[r²SCAN] tetragonal Pd12AlSn3 in P4/mmm, #123: colour CIELAB (L*) = 85, colour CIELAB (a*) = -1, colour CIELAB (b*) = 2, colour CIELAB (C*) = 3
[r²SCAN] orthorhombic La3Pt5Si in Imma, #74: colour CIELAB (L*) = 76, colour CIELAB (a*) = 0.00, colour CIELAB (b*) = 2, colour CIELAB (C*) = 2
[r²SCAN] Ba3Pd4As4 in C2/m: colour CIELAB (L*) = 67, colour CIELAB (a*) = 0.00, colour CIELAB (b*) = 10, colour CIELAB (C*) = 10
[r²SCAN] Ta3ZnC2 in P63/mmc: colour CIELAB (L*) = 80, colour CIELAB (a*) = -2, colour CIELAB (b*) = 7, colour CIELAB (C*) = 7
[r²SCAN+rVV10] orthorhombic PrTe2Se in Cmcm, #63: colour CIELAB (L*) = 78, colour CIELAB (a*) = 11, colour CIELAB (b*) = 18, colour CIELAB (C*) = 21
[r²SCAN+rVV10] tetragonal La5Al4Br4 in I4/mcm, #140: colour CIELAB (L*) = 74, colour CIELAB (a*) = -4, colour CIELAB (b*) = 4, colour CIELAB (C*) = 6
[r²SCAN+U] SrMn2O6 in P-31m: colour CIELAB (L*) = 46, colour CIELAB (a*) = -6, colour CIELAB (b*) = -3, colour CIELAB (C*) = 7
[r²SCAN] tetragonal ScAu2Zn in P4/mmm, #123: colour CIELAB (L*) = 80, colour CIELAB (a*) = -2, colour CIELAB (b*) = 2, colour CIELAB (C*) = 3